Simulation summary

formula & space group & case & method & result \\
\hline
infinite-layer SrCuO$_2$ & P4/mmm, no. 123 & substitutional As impurity at the Cu site, 1 in every 8 substituted & PBEsol & density of states within about 0.4 eV of the Fermi level 0.196 states/eV per atom \\
Cu$_2$SnTe$_3$ & Cm, no. 8 & substitutional Re impurity at the Sn site, 1 in every 5 substituted & r²SCAN & density of states within about 0.4 eV of the Fermi level 0.202 states/eV per atom \\
FeNi4Zn3 & P4/mmm & Pt substituting for Ni (next to 4 Ni and 8 Zn), 25% Pt & r²SCAN & density of states within about 0.4 eV of the Fermi level 0.449 states/eV per atom; spin polarisation near the Fermi level -34.66 %; net spin moment of the cell 3.989 μB; largest spin moment on one atom 3.107 μB \\
Fe$_3$As & P6$_3$/mmc, no. 194 & - & HSE03 & density of states within about 0.2 eV of the Fermi level 0.333 states/eV per atom; spin polarisation near the Fermi level -30.48 %; largest spin moment on one atom 3.013 μB \\
Ti$_4$H$_7$F & P$\bar{4}$3m, no. 215 & - & PBEsol & formation energy -0.8 eV per atom \\
Au$_6$CuAl$_2$ & Fmmm, no. 69 & - & r²SCAN+D3(BJ)-ATM & formation energy -0.2 eV per atom \\
BaInAlTe4 & P4/nbm & - & HSE06 & computed smallest direct gap 1.831 eV \\
Y$_2$Pt$_4$InAl & P$\bar{3}$m1, no. 164 & (10$\bar{1}$0) surface plane, d$_{slab}$ = 3.8 Å & r²SCAN & mean distance to the nearest neighbour 2.633 Å; distance between the film's outermost nuclei 2.397 Å; shortest distance between two atoms 2.607 Å \\
ZnGa2Se4 & Fd-3m & - & vdW-DF & volume 25 Å³ per atom \\
InGa$_4$P$_2$As$_3$ & I$\bar{4}$m2, no. 119 & (100) surface plane, d$_{slab}$ = 6.0 Å & HISS & computed band gap 1.0 eV \\
HfPt$_2$S$_3$Se$_3$ & Cm, no. 8 & - & MACE-MPA-0+D3(BJ) (machine-learned potential) & bulk modulus 46 GPa \\
Fr$_5$HF$_4$ & I4/m, no. 87 & - & PET-MAD-S 1.6 (machine-learned potential) & volume 30 Å³ per atom \\